At the B3LYP-D4/C-PCM level, the sixth intermediate in the aqueous cleavage of the Si-N bond of SiF2-NH in the ring SiF2NH(SiH2NH)2 (a cluster model of silicon nitride) by acid hydrolysis with H3O⁺ (3 further explicit waters, etchant at 1 mol/L, associative path; at this point: adduct) shows an interatomic distance r(Si-N) for the bond to the departing group of 1.965 angstrom.
According to DFT-PBEsol, ZrO2:Si in the polar orthorhombic phase at 12.5% cation substitution, the dopants filling adjacent (100) cation planes in turn (stress-free, Zr28Si4O64 cell, single domain, axis 1 the long one and 3 along the polarization as counted from fluorite) (remark: not checked against measurements; functionals disagree widely) has a piezoelectric charge constant d33 of -3.2 pm/V and an effective piezoelectric coefficient d33,f of a clamped film along c of -4.11 pm/V.
At the PBE0-D3(BJ)//ωB97X-D3(BJ) level, the gas-phase dissociative ionization e⁻ + TaCl2(OMe) → TaCl(OMe)⁺ + Cl + 2 e⁻ (remark: not checked against measurements) shows a thermochemical threshold Eth(0 K) of 11.82 eV.
At the LAK on r2SCAN geometries level, a Ga atom (bonded to 4 O at 1.84 to 1.90 Å) in amorphous In-Ga-Zn oxide (In:Ga:Zn = 1:1:4) (defect-free, quenched sample 1) (remark: such values missed their lab check; a learned potential made the glass) shows a nuclear quadrupole coupling constant C_Q of ⁷¹Ga of 32.7 MHz.
At the LAK ΔSCF on r2SCAN geometries level, the metal atom (of those within 4 Å) whose 1s level changes most at an O vacancy (charge +2) in amorphous In-Zn mixed oxide with a molar In-to-Zn ratio of 1:3 (remark: not checked against measurements; a learned potential made the glass; without the cell's charged background, about 0.2 eV higher per unit of positive charge; some sites include a lasting rearrangement of the glass) shows a Zn 2p BE shift vs. the defect-free film's Zn mean (average of 15 Zn sites) of 0.39 eV, a Zn 2p binding energy minus its mean value in the defect-free film (minimum over 15 Zn sites) of -0.04 eV, a Zn 2p BE shift vs. the defect-free film's Zn mean (highest of 15 sites occupied by Zn) of 0.62 eV, a Zn 2p XPS binding-energy shift from the element's average in the defect-free film (mean over the 7 sites 3-fold coordinated by O) of 0.51 eV and a Zn 2p XPS binding-energy shift from the element's average in the defect-free film (mean over the 8 sites 4-fold coordinated by O) of 0.29 eV.
At the PBE0-D3(BJ)/SMD//B3LYP-D4 level, the reaction of OH⁻(aq) with the low-k SiOCH model cluster SiF3-CH3 that cleaves the Si–C bond (1 further explicit water, etchant at 1 mol/L, associative path) (remark: this method missed its lab check; with so few waters the separated reactants lie too high, so the etchant seems too reactive) shows a largest free energy barrier at 25 °C measured from the reactants or any preceding minimum of 140.7 kJ mol⁻¹ and a log₁₀(k_TST/s⁻¹) per bond (25 °C, [etchant] = 1 M) of -11.9.
According to r2SCAN+rVV10, the reaction hexyne → C6H9* + H* (by C-H scission; hexyne = 3-hexyne) on bare Co(0001) slab (0.84 nm² cell) (remark: this method missed its lab check on barriers) has an ETS − EIS, with the adsorbed state as initial state (IS) of 0.64 eV and a transition-state energy relative to the separated reactants of -2.52 eV.
At the ωB97X-D3(BJ) level, the reactant complex of the gas-phase reaction Hf(N(CH3)2)3Cp + cyclo[OSiH2OSiH2] → Hf(OSiH2OSiH2N(CH3)2)(N(CH3)2)2Cp (singlet; second reactant: a molecular model of a siloxane ring of two Si; surface modeled: silica) shows a relative entropy at 298 K and 1 bar (vs. separated reactants) of -212.7 J/(mol K), an additional inter-reactant Hf–Si bond distance of 3.06 angstrom, a Hf-Si Mayer bond order (extra bond between the reactants) of 0.17, an additional inter-reactant Hf–H bond distance of 2.03 angstrom, a Hf-H Mayer bond order (extra bond between the reactants) of 0.37 and an overall charge on the first reactant's atoms by Hirshfeld (stockholder) partitioning of 0.28 e.
According to PBE0-D3(BJ)/SMD//B3LYP-D4, the aqueous cleavage of the Si-O bond of Si(OH)3-OH by water (3 further explicit waters, in pure water, an alternative to the lowest path found, associative path) (remark: this method missed its lab check) has a largest free energy barrier at 25 °C measured from the reactants or any preceding minimum of 88.0 kJ mol⁻¹.
According to r2SCAN + Landauer transport, F at an asymmetric GB (misorientation angle 70°, planes (10 -6 -4 1)/(8 -6 -2 -9)) in Ru (hcp) (lowest arrangement found, 7.94 solute atoms per nm²) (remark: this method missed its lab check on pure metals' clean boundaries; the solute changed the boundary's structure; a lower structure may exist) has a solute-induced increase in specific grain boundary resistance of 0.396 fΩ m², an areal resistance of 1.16 fΩ m², an average reflection probability R for electrons incident from the (10 -6 -4 1) grain of 62.3 %, an average reflection probability R for electrons incident from the (8 -6 -2 -9) grain of 66.9 % and a Landauer conductance per unit area of 0.5588 ×10¹⁵ S/m².
According to DFT-r2SCAN, F on O's site in amorphous In-Ga-Zn oxide (In:Ga:Zn = 4:1:1) (at an O site originally bonded to Ga at 2.07 Å, In at 2.18 Å, In at 2.19 Å, In at 2.20 Å) (remark: a learned potential made the glass; not checked against measurements; one site in one model) has a reaction energy for filling the oxygen vacancy with ½F2 (charge state +2 → +1, Fermi level at the CBM, negative if favorable) of -4.22 eV.
At the DFT-PBEsol level, substitutional nickel (Ni_Mo) in Mo (remark: this method missed its lab check) shows a formation energy relative to the unstrained crystal at -1.5% hydrostatic volume strain of -111 meV, a formation energy relative to the unstrained crystal at +1.5% hydrostatic volume strain of 103 meV, a strain-induced change in formation energy, (110) biaxial strain of -2% of -182 meV, a strain-induced change in formation energy, (110) biaxial strain of +2% of 129 meV, a ΔEf at -1% strain under uniaxial stress along [100] of -42 meV and a ΔEf at +1% strain under uniaxial stress along [100] of 27 meV.
According to DFT-r2SCAN, an O atom (bonded to 2 In, 1 Ga and 1 Zn; to 1 In, 1 Ga and 2 Zn without the defect; 2.81 Å from the defect) at interstitial H (charge -1; as H on metal; nearest metals Zn at 1.6 Å, Zn at 1.7 Å, In at 3.2 Å, In at 3.2 Å and Ga at 3.3 Å) in non-crystalline InGaZnO4 (remark: not checked against measurements; a learned potential made the glass; usually not the lowest form at this charge; without the cell's charged background, about 0.2 eV higher per unit of positive charge; with the core hole its sign may differ) has an O 1s binding energy shift in the initial-state approximation, relative to the O mean in the pristine film of -0.29 eV and an O 1s binding energy shift without final-state effects, relative to the same atom in the absence of the defect of -0.04 eV.
According to ωB97M-V//r2SCAN+rVV10, the reaction Ti* + WCl6(g) → [1 W in Ti's place, with 2 Cl adsorbed]* + TiCl4(g) at a top Ti atom (originally bonded to 5 O) on bare rutile TiO2(110) (1.15 nm² cell) (remark: not checked against measurements; sensitive to the slab's thickness) has a conversion reaction energy of -1.56 eV.
At the r2SCAN+rVV10 level, a short-circuited Rh(110)/Hf0.5Zr0.5O2(001)/Rh(110) capacitor with a polar Pca2_1 film (8 cation planes thick, ordered alloy, fcc Rh strained to fit the film, abrupt single-domain model, polarization counted from cubic fluorite, polarized from bottom to top, with one O moved from the film's outermost layer into the electrode at the bottom interface, one per 79 Å², neutral cell) (remark: not checked against measurements; the moved atom left the layer that it was put in) shows a defect-induced Bader electron gain of the bottom electrode's own atoms of -0.09, a Bader electron transfer ΔN (defect → top-electrode atoms) of 0.05, a Bader charge of the moved O of -0.85 e and a depth of the moved O past the electrode's first metal plane of -0.12 Å.
According to RPBE//r2SCAN+rVV10, the reaction BH3(g) → BH2* + H* (dissociative adsorption) at neighbouring atoms of two dimers in one row (bare Ge and bare Ge) on clean Ge(001)-(2×1) surface (2.56 nm² cell) (remark: r2SCAN+rVV10 missed its lab check on barriers) has a surface reaction barrier from the adsorbed reactant, E_act of 0.66 eV, a transition-state energy relative to the separated reactants of -0.21 eV and a barrier for the reverse reaction of 0.36 eV.